Computed values

ordered HgS0.5Se0.5 (No. 156), -3.6% biaxial strain in (0001), no Poisson relaxation | PBEsol (remark: doubtful) | energy relative to the unstrained cell: 30.55 meV/atom
AgCo2 (No. 139), biaxially strained by -1.2% in the (001) plane | MACE-MPA-0 (machine-learned potential) | energy relative to the unstrained cell: 0.889 meV/atom | mean in-plane stress, positive in tension: -0.864 GPa
HgSSeZn (No. 156), biaxially strained by -1% in the (11-20) plane | vdW-DF-C09 | energy relative to the unstrained cell: 0.954 meV/atom | mean in-plane stress, positive in tension: -0.602 GPa
AlCu6Ge (No. 25), biaxially strained by +2% in the (100) plane | SevenNet-l3i5 (machine-learned potential) | energy relative to the unstrained cell: 4.782 meV/atom | mean in-plane stress, positive in tension: 2.977 GPa
high quartz (O2Si), +1% [0001] uniaxial strain | PBE | energy relative to the unstrained cell: 0.428 meV/atom | uniaxial stress, positive in tension: 1.010 GPa
Mo4SSeTe6 (No. 6), -1% [010] uniaxial strain | MACE-MPA-0+D3(BJ) (machine-learned potential) | energy relative to the unstrained cell: 0.709 meV/atom | uniaxial stress, positive in tension: -0.995 GPa
zincblende InN, +1% [111] uniaxial strain | PET-OMat-S (machine-learned potential) | energy relative to the unstrained cell: 0.961 meV/atom | uniaxial stress, positive in tension: 1.942 GPa
ordered InAs0.75Sb0.25 (No. 38), biaxially strained by -4.5% in the (001) plane | r2SCAN | energy relative to the unstrained cell: 31.39 meV/atom | mean in-plane stress, positive in tension: -3.872 GPa
BiNb (No. 109), biaxially strained by -1.6% in the (001) plane | PBE | energy relative to the unstrained cell: 6.287 meV/atom | mean in-plane stress, positive in tension: -2.251 GPa
ordered SnS0.5Se0.5 (No. 166), biaxially strained by -1% in the (10-10) plane | TPSS | energy relative to the unstrained cell: 1.375 meV/atom | mean in-plane stress, positive in tension: -0.840 GPa
Al4GaInN6 (No. 156), +2.4% biaxial strain in (11-20), no Poisson relaxation | MACE-MPA-0+D3(BJ) (machine-learned potential) | energy relative to the unstrained cell: 16.19 meV/atom | mean in-plane stress, positive in tension: 9.247 GPa
TeZn, +1.6% biaxial strain in (001), no Poisson relaxation | PBEsol | energy relative to the unstrained cell: 4.417 meV/atom | mean in-plane stress, positive in tension: 1.653 GPa
ordered Ge1.5Si1.5N4 (No. 174), biaxially strained by -1% in the (0001) plane | PBE | energy relative to the unstrained cell: 3.231 meV/atom | mean in-plane stress, positive in tension: -4.497 GPa
thortveitite-type Mg2As2O7 (C2/m), -0.8% uniaxial strain along [100] | PBEsol | energy relative to the unstrained cell: 0.258 meV/atom | uniaxial stress, positive in tension: -0.701 GPa
CO8Si2Sn (No. 5), biaxially strained by -0.75% in the (001) plane | PBEsol0 (remark: doubtful: it includes the strain energy of another functional's geometry) | energy relative to the unstrained cell: -1.187 meV/atom
Al2GaN4Sc (No. 6), biaxially strained by -0.8% in the (001) plane | PBE | energy relative to the unstrained cell: 1.485 meV/atom | mean in-plane stress, positive in tension: -2.409 GPa
ordered Ge0.25Si0.75 (No. 12), +0.75% [100] uniaxial strain | GFN1-xTB (tight binding) | energy relative to the unstrained cell: 0.506 meV/atom | uniaxial stress, positive in tension: 0.959 GPa
1T-SnSe2 (P-3m1), +2% biaxial strain in the (0001) plane, other dimensions held | vdW-DF | energy relative to the unstrained cell: 7.365 meV/atom | mean in-plane stress, positive in tension: 1.829 GPa
n = 2 Ruddlesden–Popper O7Sr3Ti2, -0.8% [110] uniaxial strain | PET-OMat-S (machine-learned potential) | energy relative to the unstrained cell: 0.584 meV/atom | uniaxial stress, positive in tension: -1.757 GPa
GeHf3N8Sn4 (No. 6), biaxially strained by +1% in the (100) plane | PET-OMat-S (machine-learned potential) | energy relative to the unstrained cell: 1.173 meV/atom | mean in-plane stress, positive in tension: 1.090 GPa
ordered KCl0.5Br0.5 (No. 166), biaxially strained by -1% in the (0001) plane | r2SCAN+rVV10 | energy relative to the unstrained cell: 0.609 meV/atom | mean in-plane stress, positive in tension: -0.252 GPa
Sb2Te3 (No. 166), biaxially strained by +0.5% in the (0001) plane | PET-MAD-S 1.6+D3(BJ) (machine-learned potential) | energy relative to the unstrained cell: 0.301 meV/atom | mean in-plane stress, positive in tension: 0.286 GPa
CRe2SiY (No. 63), +2% biaxial strain in (001), no Poisson relaxation | PET-OMat-S (machine-learned potential) | energy relative to the unstrained cell: 17.23 meV/atom | mean in-plane stress, positive in tension: 8.261 GPa
N3NbTa2 (No. 174), biaxially strained by -0.5% in the (0001) plane | SevenNet-l3i5 (machine-learned potential) | energy relative to the unstrained cell: 0.973 meV/atom | mean in-plane stress, positive in tension: -2.664 GPa
rutile GeO2 (No. 136), -4.5% [001] uniaxial strain | PBE | energy relative to the unstrained cell: 27.28 meV/atom | uniaxial stress, positive in tension: -20.75 GPa
Mg2SSn2Te3 (No. 47), biaxially strained by +1.5% in the (001) plane | SevenNet-l3i5 (machine-learned potential) | energy relative to the unstrained cell: 3.278 meV/atom | mean in-plane stress, positive in tension: 1.253 GPa
NiPd2Pt5Si8 (No. 6), +1.2% [010] uniaxial strain | PET-OMat-S (machine-learned potential) | energy relative to the unstrained cell: 0.767 meV/atom | uniaxial stress, positive in tension: 1.409 GPa
kesterite Cu2Se4SnZn (No. 82), +2.4% biaxial strain in (001), no Poisson relaxation | PBE+D3(BJ) | energy relative to the unstrained cell: 11.38 meV/atom | mean in-plane stress, positive in tension: 2.928 GPa
C3Ti2V (No. 71), biaxially strained by -0.5% in the (100) plane | GFN1-xTB (tight binding) | energy relative to the unstrained cell: 0.719 meV/atom | mean in-plane stress, positive in tension: -2.355 GPa
WMo (Cmmm), +1.5% uniaxial strain along [001], other dimensions held | MACE-MPA-0 (machine-learned potential) | energy relative to the unstrained cell: 5.440 meV/atom | uniaxial stress, positive in tension: 7.144 GPa
Ba2O6ScTa (No. 123), +1.5% strain along the [100] axis, no transverse cell relaxation | SevenNet-l3i5 (machine-learned potential) | energy relative to the unstrained cell: 2.803 meV/atom | uniaxial stress, positive in tension: 4.029 GPa
Al3AsP2 (No. 44), biaxially strained by +1.6% in the (001) plane | PBE | energy relative to the unstrained cell: 3.987 meV/atom | mean in-plane stress, positive in tension: 1.830 GPa